DFT results

Task: estimate the PET-OMat-S (machine-learned potential) result for PdSbSr (P6$_3$/mmc) (remark: without LO-TO splitting).
Answer: top zone-centre optical mode 183 cm-1

Q: What does PET-OMat-S (machine-learned potential) give for HKNaP (P3m1) (remark: without LO-TO splitting)?
A: The top zone-centre optical mode is 2150 cm-1.

Q: What does PBEsol give for WMoCo2 (P4/mmm) (remark: without LO-TO splitting)?
A: The top zone-centre optical mode is 267 cm-1.

Task: estimate the PET-MAD-S 1.6 (machine-learned potential) result for La8In6AlTl (Fmm2) (remark: without LO-TO splitting).
Answer: top zone-centre optical mode 228 cm-1

Q: What does SevenNet-0 (machine-learned potential) give for LiNi$_2$ (Fd-3m) (remark: without LO-TO splitting)?
A: The top zone-centre optical mode is 368 cm-1.

Q: What does PBEsol give for Li$_3$Te$_4$V (P-43m) (remark: without LO-TO splitting)?
A: The top zone-centre optical mode is 380 cm-1.

Q: What does PET-OMat-S (machine-learned potential) give for Br$_4$In$_2$Sn (C2/m) (remark: without LO-TO splitting)?
A: The top zone-centre optical mode is 118 cm-1.

Q: What does MACE-MPA-0+D3(BJ) (machine-learned potential) give for Hg$_2$S$_3$Se$_3$Zn$_4$ (P3m1) (remark: without LO-TO splitting)?
A: The top zone-centre optical mode is 320 cm-1.

Task: estimate the PBEsol result for BaMgAg (P4/nmm) (remark: without LO-TO splitting).
Answer: top zone-centre optical mode 212 cm-1

Task: estimate the EAM (force field) result for Co$_4$MoPt (F-43m) (remark: without LO-TO splitting).
Answer: top zone-centre optical mode 446 cm-1

Task: estimate the PBEsol result for Ti3TaCd2C2 (P3m1) (remark: without LO-TO splitting).
Answer: top zone-centre optical mode 677 cm-1

Task: estimate the WC result for AlHg$_2$LiSe$_4$ (I-4) (remark: without LO-TO splitting).
Answer: top zone-centre optical mode 383 cm-1

Task: estimate the PBEsol result for In$_6$O$_{12}$SSr$_4$ (I-43m) (remark: without LO-TO splitting).
Answer: top zone-centre optical mode 639 cm-1

Task: estimate the PBEsol result for MoPt$_8$V (P4/m) (remark: without LO-TO splitting).
Answer: top zone-centre optical mode 215 cm-1

Q: What does vdW-DF3-opt2 give for AsBa$_2$H (P4/nmm) (remark: without LO-TO splitting)?
A: The top zone-centre optical mode is 933 cm-1.

Task: estimate the HSE06 result for Sc4ZrZn5 (P4/mmm) (remark: without LO-TO splitting).
Answer: top zone-centre optical mode 219 cm-1

Q: What does MACE-MPA-0 (machine-learned potential) give for AsBa$_4$Br$_5$ (Immm) (remark: without LO-TO splitting)?
A: The top zone-centre optical mode is 131 cm-1.

Q: What does PET-OMat-S+D3(BJ) (machine-learned potential) give for C$_{20}$H$_{18}$F$_2$N$_2$O$_4$ (P-1) (under 0.5 GPa) (remark: doubtful; without LO-TO splitting)?
A: The top zone-centre optical mode is 3169 cm-1.

Task: estimate the SevenNet-0 (machine-learned potential) result for Bi$_2$O$_7$Sr$_2$ (Imma) (remark: without LO-TO splitting).
Answer: top zone-centre optical mode 658 cm-1

Task: estimate the MACE-MPA-0 (machine-learned potential) result for Al$_2$Ba$_2$S$_9$SnSr (P-3m1) (remark: without LO-TO splitting).
Answer: top zone-centre optical mode 350 cm-1

Q: What does PBEsol give for Au$_3$Ba$_2$Ga$_4$Pd (P-4m2) (remark: without LO-TO splitting)?
A: The top zone-centre optical mode is 186 cm-1.

Task: estimate the PBEsol result for AuPd$_5$ (C2/m) (remark: without LO-TO splitting).
Answer: top zone-centre optical mode 223 cm-1

Task: estimate the PET-MAD-S 1.6 (machine-learned potential) result for AlBaGa$_2$Zn (I-4m2) (remark: without LO-TO splitting).
Answer: top zone-centre optical mode 255 cm-1

Q: What does PET-OMat-S (machine-learned potential) give for Ta3MoCo3Al (P-6m2) (remark: without LO-TO splitting)?
A: The top zone-centre optical mode is 322 cm-1.

Task: estimate the PBEsol result for CuSbSr (P4/nmm) (remark: doubtful: differences from other cells or methods may come from unequal k-meshes, smearings or other settings; without LO-TO splitting).
Answer: top zone-centre optical mode 156 cm-1

Q: What does PBEsol give for ordered Zr$_{0.75}$Ti$_{0.25}$Se$_2$ (Cmmm) (remark: without LO-TO splitting)?
A: The top zone-centre optical mode is 265 cm-1.

Task: estimate the MACE-MPA-0+D3(BJ) (machine-learned potential) result for LiCd2AlTe4 (I-42m) (remark: without LO-TO splitting).
Answer: top zone-centre optical mode 335 cm-1

Q: What does PBEsol give for InV$_3$ (P4/mmm) (remark: without LO-TO splitting)?
A: The top zone-centre optical mode is 300 cm-1.

Q: What does HSE06 give for Bi$_2$Sc$_2$SeTe (P4mm) (remark: without LO-TO splitting)?
A: The top zone-centre optical mode is 233 cm-1.

Task: estimate the rVV10 result for ClH$_2$I$_3$LaSc (P3m1) (remark: without LO-TO splitting).
Answer: top zone-centre optical mode 1135 cm-1

Q: What does MACE-MPA-0 (machine-learned potential) give for AgAsKLi (R3m) (remark: without LO-TO splitting)?
A: The top zone-centre optical mode is 339 cm-1.

Q: What does r2SCAN give for CoNi$_3$V$_2$ (P4/mmm) (remark: without LO-TO splitting)?
A: The top zone-centre optical mode is 287 cm-1.